First-principles data

With DFT-r2SCAN, we obtain for the lithium actinium tantalum oxide LiAc₂TaO₆ (R3̄, rhombohedral) a formation energy of -3.4 eV atom⁻¹. Calculations on Si: the Si(001) surface with 1 N and 3 O added, structure b836eb with DFT-r2SCAN yield an E − E_initial of -5.03 eV. With DFT-r2SCAN, we obtain for the thallium copper selenide TlCu₅Se₃ (P4₂/mnm, tetragonal) a net magnetic moment μ of 0.0 Bohr magnetons per atom. Calculations on Li₃OBr (Cmcm, orthorhombic) with evGW0 from r²SCAN yield a lowest direct quasiparticle bandgap at the evGW₀ level of 6.53 eV.